First-principles data

Formula & Space group & System & Functional & Result \\
\hline
Sb2Te3 & - & sheet, +3% biaxial strain in its plane & r²SCAN & calculated band gap 0.63 eV \\
MgPt2In3 & R3m & - & SCAN & cell volume per atom 20.9 Å3/atom \\
ordered PbZr0.5Hf0.5O3 & No. 123 & at 3 gigapascals & PBE & ΔV/V_0 -1.788 % \\
ordered Sc0.25Ga0.5Al0.25N & No. 156 & at 8 gigapascals & HSE06 & calculated band gap 3.89 eV \\
CuPdCoMn & No. 25 & - & PBE & cell volume per atom 13.2 Å3/atom \\
SnZrPb2O6 & No. 25 & - & r²SCAN & hole effective mass (harmonic mean over directions) 0.652 m₀ \\
Pb2CoMnY2 & No. 115 & - & PBEsol & magnetization M 0.71 Bohr magnetons per atom \\
1T-SnSSe & - & - & PET-OMat-S+D3(BJ) (machine-learned potential) & cell volume per atom 24.3 Å3/atom \\